DFT results

At the DFT (r2SCAN) level, cubic Cs3P6N11 (P4_132, No. 213) (at 300 K) shows a frequency below which heat is carried in 100 nm grains (50%) of 172 cm-1 and a frequency below which heat is carried in 100 nm grains (90%) of 513 cm-1. According to r2SCAN+U, trigonal TiMn2O6 (P-31m, No. 162) (at 300 K) has a frequency below which heat is carried in 100 nm grains (50%) of 157 cm-1 and a frequency below which heat is carried in 100 nm grains (90%) of 357 cm-1. At the r2SCAN+rVV10 level, CrAsS3 (Pnma) (at 300 K) shows a frequency below which heat is carried in 100 nm grains (50%) of 98 cm-1 and a frequency below which heat is carried in 100 nm grains (90%) of 174 cm-1. At the DFT (r2SCAN) level, tetragonal VSmO4 (I4_1/amd, No. 141) (at 600 K) shows a frequency below which heat is carried in 100 nm grains (50%) of 72 cm-1 and a frequency below which heat is carried in 100 nm grains (90%) of 309 cm-1. According to r2SCAN+rVV10, BaMg2Bi2 (P-3m1) (at 300 K) has a frequency below which heat is carried in 100 nm grains (50%) of 54 cm-1 and a frequency below which heat is carried in 100 nm grains (90%) of 77 cm-1. At the DFT (r2SCAN) level, monoclinic Eu2GeOsO8 (C2, No. 5) (at 300 K) shows a frequency below which heat is carried in 100 nm grains (50%) of 65 cm-1 and a frequency below which heat is carried in 100 nm grains (90%) of 146 cm-1. At the r2SCAN+rVV10 level, rhombohedral BiAlCdTe (R3m, No. 160) (at 300 K) shows a frequency below which heat is carried in 100 nm grains (50%) of 42 cm-1 and a frequency below which heat is carried in 100 nm grains (90%) of 90 cm-1. According to DFT (r2SCAN), calcite-type GaBO3 (at 600 K) has a frequency below which heat is carried in 100 nm grains (50%) of 141 cm-1 and a frequency below which heat is carried in 100 nm grains (90%) of 363 cm-1. According to r2SCAN+U, trigonal TiCrAsO6 (P-31c, No. 163) (at 600 K) has a frequency below which heat is carried in 100 nm grains (50%) of 111 cm-1 and a frequency below which heat is carried in 100 nm grains (90%) of 290 cm-1. At the DFT (r2SCAN) level, trigonal AlSiCN (P3m1, No. 156) (at 300 K) shows a frequency below which heat is carried in 100 nm grains (50%) of 281 cm-1 and a frequency below which heat is carried in 100 nm grains (90%) of 451 cm-1. At the DFT (r2SCAN) level, rhombohedral Pt3Ba2O8 (R-3m, No. 166) (at 600 K) shows a frequency below which heat is carried in 100 nm grains (50%) of 75 cm-1 and a frequency below which heat is carried in 100 nm grains (90%) of 223 cm-1. At the r2SCAN+U level, monoclinic Cr3CuO8 (C2/m, No. 12) (at 600 K) shows a frequency below which heat is carried in 100 nm grains (50%) of 97 cm-1 and a frequency below which heat is carried in 100 nm grains (90%) of 360 cm-1. According to DFT (r2SCAN), monoclinic Hf3Mn2S8 (C2/m, No. 12) (at 300 K) has a frequency below which heat is carried in 100 nm grains (50%) of 45 cm-1 and a frequency below which heat is carried in 100 nm grains (90%) of 135 cm-1. At the DFT (r2SCAN) level, cubic BiIrZr (F-43m, No. 216) (at 600 K) shows a frequency below which heat is carried in 100 nm grains (50%) of 66 cm-1 and a frequency below which heat is carried in 100 nm grains (90%) of 127 cm-1. At the DFT (r2SCAN) level, rhombohedral YBO3 (R-3c, No. 167) (at 600 K) shows a frequency below which heat is carried in 100 nm grains (50%) of 96 cm-1 and a frequency below which heat is carried in 100 nm grains (90%) of 245 cm-1. According to DFT (r2SCAN), perovskite GaHoO3 (at 300 K) has a frequency below which heat is carried in 100 nm grains (50%) of 80 cm-1 and a frequency below which heat is carried in 100 nm grains (90%) of 294 cm-1.